DFT results

Q: What does GGA-PBE give for ScPd5 (F-43m)?
A: The D_calc is 9.531 g/cm^3, the average nearest-neighbour interatomic distance is 2.756 Å, the lattice constant a is 7.381 Å and the average of the 16 shortest interatomic distances from the Sc site is 3.095 Å.